First-principles data

With r2SCAN+rVV10, we obtain for PbAgPtMn (F-43m) a net magnetization of 1.12 μB/atom. With PET-MAD-S 1.6 (machine-learned potential), we obtain for NiTiSi2 (P4/mmm) an average volume per atom of 12.5 A^3/atom. With HSEsol, we obtain for HfSiC2 (P3m1) (in the TiSiC2 lattice) a computed E_gap of 1.31 eV. With GGA-PBE, we obtain for Sn3GeSi2N8 (Pm) (under biaxial strain of +3% in the (001) plane) a harmonic average of the effective mass of holes over crystal directions of 1.483 m0. With MACE-MPA-0 (machine-learned potential), we obtain for MnFe2Co (P3m1) a frequency of the lowest Γ-point optical mode (negative values denote imaginary frequencies) of 87.09 cm-1. Calculations on HfZrN2 (Pmma) with PBE+rVV10L (remark: doubtful: it includes the strain energy of another functional's geometry) yield a relative energy vs. P-6m2 ordering of 3.973 meV per atom. With GFN1-xTB (tight binding), we obtain for ordered Si0.5Ge0.5 (R3m) (ε_biax = +1% in the (0001) plane, all other strains zero) a strain energy Es of 2.554 meV per atom and an average in-plane stress (tensile positive) of 1.728 GPa. With PW91, we obtain for NbSiC2 (R3m) (remark: doubtful: it includes the strain energy of another functional's geometry) an E_form of 0.08 eV/atom.